Calculations on CaPdPtGe2 in I-4m2 with PET-OMAD-S (machine-learned potential) yield an elastic constant C11 of 145.2 GPa, an elastic constant C12 of 49.67 GPa, an elastic constant C13 of 85.04 GPa, an elastic constant C33 of 154.6 GPa and an elastic constant C44 of 34.25 GPa.

With EAM (force field), we obtain for Al3Cu2Mo3 in P3m1 an elastic constant C11 of 115.7 GPa, an elastic constant C12 of 86.20 GPa, an elastic constant C13 of 52.45 GPa, an elastic constant C33 of 158.9 GPa and an elastic constant C44 of -17.42 GPa.

Calculations on Ni2Ru2GeSi in P4mm with PET-OMat-S (machine-learned potential) yield an elastic constant C11 of 193.8 GPa, an elastic constant C12 of 228.2 GPa, an elastic constant C13 of 171.1 GPa, an elastic constant C33 of 318.8 GPa and an elastic constant C44 of 54.00 GPa.

Calculations on Al2ScSi in I-4m2 with MACE-MPA-0 (machine-learned potential) yield an elastic constant C11 of 79.03 GPa, an elastic constant C12 of 161.9 GPa, an elastic constant C13 of 41.01 GPa, an elastic constant C33 of 169.6 GPa and an elastic constant C44 of 70.94 GPa.

Calculations on Zn8Hg in I4/mmm with MACE-MPA-0 (machine-learned potential) yield an elastic constant C11 of 54.54 GPa, an elastic constant C12 of 80.73 GPa, an elastic constant C13 of 45.95 GPa, an elastic constant C33 of 86.75 GPa and an elastic constant C44 of -9.31 GPa.

With MACE-MPA-0 (machine-learned potential), we obtain for ZnAu2Ni in I-4m2 an elastic constant C11 of 139.7 GPa, an elastic constant C12 of 144.7 GPa, an elastic constant C13 of 117.2 GPa, an elastic constant C33 of 173.2 GPa and an elastic constant C44 of 35.39 GPa.

Calculations on Na2AuCl in Fm-3m with PET-OMat-S (machine-learned potential) yield an elastic constant C11 of 53.07 GPa, an elastic constant C12 of 7.40 GPa and an elastic constant C44 of -0.54 GPa.

Calculations on CuAlTi2 in P4/mmm with DFT-PBEsol (remark: doubtful: the cell is unstable against strain in DFT) yield an elastic constant C11 of 163.1 GPa, an elastic constant C12 of 100.1 GPa, an elastic constant C13 of 114.7 GPa, an elastic constant C33 of 179.6 GPa and an elastic constant C44 of 101.0 GPa.

Calculations on GaAg2BiS4 in I-4 with MACE-MPA-0 (machine-learned potential) (remark: doubtful: the cell is unstable against strain in DFT) yield an elastic constant C11 of 52.04 GPa, an elastic constant C12 of 40.49 GPa, an elastic constant C13 of 40.62 GPa, an elastic constant C33 of 51.40 GPa and an elastic constant C44 of -5.63 GPa.

With DFT-PBEsol, we obtain for TaLaAs in P4/nmm an elastic constant C11 of 128.2 GPa, an elastic constant C12 of 143.1 GPa, an elastic constant C13 of 55.55 GPa, an elastic constant C33 of 137.3 GPa, an elastic constant C44 of 42.46 GPa and a Drude plasma energy (mean over directions) of 3.670 eV.

With DFT-PBEsol, we obtain for ScTiPt2 in P4/mmm (remark: doubtful: the cell is unstable against strain in DFT) an elastic constant C11 of 93.05 GPa, an elastic constant C12 of 168.5 GPa, an elastic constant C13 of 176.5 GPa, an elastic constant C33 of 218.2 GPa and an elastic constant C44 of 49.94 GPa.

Calculations on BaSO4 in I41/amd with PET-OMAD-S (machine-learned potential) yield an elastic constant C11 of 96.00 GPa, an elastic constant C12 of 8.66 GPa, an elastic constant C13 of 38.97 GPa, an elastic constant C33 of 165.8 GPa and an elastic constant C44 of 19.68 GPa.

Calculations on KNaH2 in R3m with MACE-MPA-0+D3(BJ) (machine-learned potential) (remark: doubtful: the cell is unstable against strain in DFT) yield an elastic constant C11 of 30.35 GPa, an elastic constant C12 of 11.42 GPa, an elastic constant C13 of 5.50 GPa, an elastic constant C33 of 70.16 GPa and an elastic constant C44 of -5.50 GPa.

With DFT-PBEsol, we obtain for Zn3SnTe4 in I-42m (remark: doubtful: the cell is unstable against strain in DFT) an elastic constant C11 of 51.97 GPa, an elastic constant C12 of 37.07 GPa, an elastic constant C13 of 36.69 GPa, an elastic constant C33 of 50.23 GPa and an elastic constant C44 of -32.05 GPa.

With DFT (LDA), we obtain for CsNbO3 in R3m (remark: doubtful: the cell is unstable against strain in DFT) an elastic constant C11 of 191.5 GPa, an elastic constant C12 of 64.34 GPa, an elastic constant C13 of 31.48 GPa, an elastic constant C33 of 203.1 GPa, an elastic constant C44 of 16.50 GPa and a shear modulus (Hill average) of 38.56 GPa.

With GAM, we obtain for V2C in R-3m (remark: doubtful: the cell is unstable against strain in DFT) an elastic constant C11 of 340.6 GPa, an elastic constant C12 of 134.4 GPa, an elastic constant C13 of 148.9 GPa, an elastic constant C33 of 346.4 GPa and an elastic constant C44 of -81.65 GPa.

With PET-OMat-S (machine-learned potential), we obtain for InFeMn2 in F-43m (remark: not the ground state) an elastic constant C11 of 88.92 GPa, an elastic constant C12 of 89.76 GPa and an elastic constant C44 of 69.46 GPa.

Calculations on MoAu2 in Fd-3m with PET-OMat-S (machine-learned potential) (remark: doubtful: the cell is unstable against strain in DFT) yield an elastic constant C11 of 223.8 GPa, an elastic constant C12 of 113.7 GPa and an elastic constant C44 of -3347 GPa.

Calculations on In2ScBa in P4/mmm with PET-OMAD-S (machine-learned potential) yield an elastic constant C11 of 42.53 GPa, an elastic constant C12 of 42.43 GPa, an elastic constant C13 of 34.66 GPa, an elastic constant C33 of 67.92 GPa and an elastic constant C44 of 33.87 GPa.

With DFT-HSE06, we obtain for ZnV2Ga4 in I4/mmm (remark: doubtful: the cell is unstable against strain in DFT) an elastic constant C11 of 79.92 GPa, an elastic constant C12 of 160.1 GPa, an elastic constant C13 of 61.66 GPa, an elastic constant C33 of 242.5 GPa and an elastic constant C44 of 45.76 GPa.

Calculations on HgNaRbF6 in P312 with SevenNet-0 (machine-learned potential) (remark: doubtful: the cell is unstable against strain in DFT) yield an elastic constant C11 of 18.78 GPa, an elastic constant C12 of 20.12 GPa, an elastic constant C13 of 14.09 GPa, an elastic constant C33 of 23.77 GPa and an elastic constant C44 of 8.69 GPa.

Calculations on Sn3Cu2La in P6/mmm with DFT-HSE06 yield an elastic constant C11 of 94.99 GPa, an elastic constant C12 of 60.03 GPa, an elastic constant C13 of 39.10 GPa, an elastic constant C33 of 141.9 GPa and an elastic constant C44 of -2.12 GPa.

Calculations on GaZn2Ti3 in P-3m1 with DFT-PBEsol (remark: doubtful: the cell is unstable against strain in DFT) yield an elastic constant C11 of 225.0 GPa, an elastic constant C12 of 101.0 GPa, an elastic constant C13 of 58.40 GPa, an elastic constant C33 of 265.1 GPa and an elastic constant C44 of 23.59 GPa.

Calculations on Al3B2N4Sb in R3m with MACE-MPA-0 (machine-learned potential) yield an elastic constant C11 of 324.2 GPa, an elastic constant C12 of 188.6 GPa, an elastic constant C13 of 11.70 GPa, an elastic constant C33 of 104.6 GPa and an elastic constant C44 of -35.72 GPa.

With DFT-r2SCAN, we obtain for Pb4PtS4Se in R-3m an elastic constant C11 of -290.7 GPa, an elastic constant C12 of 437.5 GPa, an elastic constant C13 of 57.46 GPa, an elastic constant C33 of 83.41 GPa and an elastic constant C44 of 1.84 GPa.

With DFT-PBEsol, we obtain for NaPVO4 in I-4 (remark: doubtful: the cell is unstable against strain in DFT) an elastic constant C11 of -363.2 GPa, an elastic constant C12 of 512.6 GPa, an elastic constant C13 of 37.45 GPa, an elastic constant C33 of 49.08 GPa and an elastic constant C44 of 10.83 GPa.

Calculations on IrPtTiMg in F-43m with DFT-HSE06 (remark: doubtful: the cell is unstable against strain in DFT) yield an elastic constant C11 of 72.11 GPa, an elastic constant C12 of 257.5 GPa and an elastic constant C44 of 104.2 GPa.

With MACE-MPA-0 (machine-learned potential), we obtain for AlTi4Mg3 in P4/mmm (remark: doubtful: it relaxed to a cell whose proportions differ from the given one's by over 8%) an elastic constant C11 of 52.24 GPa, an elastic constant C12 of 91.79 GPa, an elastic constant C13 of 69.47 GPa, an elastic constant C33 of 108.6 GPa and an elastic constant C44 of 68.86 GPa.

Calculations on CuAuZr4 in I422 with EAM (force field) yield an elastic constant C11 of 112.9 GPa, an elastic constant C12 of 117.6 GPa, an elastic constant C13 of 93.99 GPa, an elastic constant C33 of 150.0 GPa and an elastic constant C44 of 30.59 GPa.

Calculations on Al2AuPt2Ru in P-4m2 with PET-MAD-S 1.6 (machine-learned potential) yield an elastic constant C11 of 154.9 GPa, an elastic constant C12 of 154.9 GPa, an elastic constant C13 of 147.1 GPa, an elastic constant C33 of 188.1 GPa and an elastic constant C44 of 40.54 GPa.

With DFT-PBEsol, we obtain for Pb2VO4 in I4/mmm (remark: doubtful: the cell is unstable against strain in DFT) an elastic constant C11 of 247.0 GPa, an elastic constant C12 of 110.8 GPa, an elastic constant C13 of 98.71 GPa, an elastic constant C33 of 199.3 GPa and an elastic constant C44 of -188.2 GPa.

Calculations on AuCaBaSb in F-43m with SevenNet-l3i5 (machine-learned potential) yield an elastic constant C11 of 54.38 GPa, an elastic constant C12 of 27.90 GPa and an elastic constant C44 of -1.81 GPa.